Calculated properties

Within r²SCAN+rVV10, the (150) surface of TlO(OH) [Cmc2₁] is found to have a surface energy γ of 0.67 J/m².